First-principles data

According to ωB97X-D3(BJ), the protolytic elimination of CH4 from SiCl(CH3)3 + CH3OH to form SiCl(CH3)2(OCH3) in the gas phase has a length of the reacting Si–C bond in the first reactant of 1.86 Å, a Si-C Mayer BO (reacting bond, reactant 1) of 1.15, a Hirshfeld stockholder charge of the first reactant's silicon atom of 0.39 e, a second reactant's reacting H–O bond length of 0.96 Å and a Mayer bond order of the reacting H-O bond in the second reactant of 0.98.

At the ωB97X-D3(BJ) level, gaseous SiMe(OSiH3) (name: methyl(siloxo)silicon) shows a center-to-ligand Si-C separation of 1.889 Å, a center-to-ligand Si-O separation of 1.658 Å and a C-Si-O angle (at the central atom) of 98 degrees.

According to PBE0-D3(BJ), gaseous SiMe3(hfac) (hfac: hexafluoroacetylacetonato) has a Si-C bond distance, center to ligand of 1.857 Å, a shortest Si–O bond distance between the central atom and a ligand of 1.706 Å, a maximum centre–ligand Si–O bond distance of 3.239 Å, an IAO atomic charge at the Si centre of 1.39 e and a q(Si) of the central atom from Bader analysis of 2.95 e.

According to PBE0-D3(BJ), gaseous SiMe3(OPh) has a Si-C bond distance, center to ligand of 1.865 Å, a Si-O bond distance, center to ligand of 1.671 Å, an IAO atomic charge at the Si centre of 1.39 e and a q(Si) of the central atom from Bader analysis of 2.96 e.

According to ωB97X-D3(BJ), the product complex of the gas-phase reaction RuCp2 + SiH(NH2)3 → RuHCp + Si(NH2)3(cyclo[CHCHCHCHCH]) (singlet; second reactant: a molecular model of a hydride on nitride; surface modeled: silicon nitride) has a Si-C bond distance (bond that forms during the reaction) of 1.89 Å and a Mayer bond order of the Si–C bond formed in the reaction of 0.98.

According to ωB97X-D3(BJ), the gas-phase insertion Si(CH3)3(N(CH3)2) + SiF2 → CH3N(CH3)Si(CH3)2SiF2CH3 has a length of the reacting Si–C bond in the first reactant of 1.87 Å, a Si-C Mayer BO (reacting bond, reactant 1) of 1.13 and a Hirshfeld stockholder charge of the first reactant's silicon atom of 0.41 e.

At the PBE0-D3(BJ) level, gaseous SiMe3(OH) shows a Si-C bond distance, center to ligand of 1.870 Å, a Si-O bond distance, center to ligand of 1.661 Å, an IAO atomic charge at the Si centre of 1.41 e and a q(Si) of the central atom from Bader analysis of 2.97 e.

At the ωB97X-D3(BJ) level, the protolytic elimination of CH4 from SiH(CH3)3 + HI to form SiHI(CH3)2 in the gas phase shows a length of the reacting Si–C bond in the first reactant of 1.87 Å, a Si-C Mayer BO (reacting bond, reactant 1) of 1.11, a Hirshfeld stockholder charge of the first reactant's silicon atom of 0.36 e, a second reactant's reacting H–I bond length of 1.61 Å and a Mayer bond order of the reacting H-I bond in the second reactant of 0.99.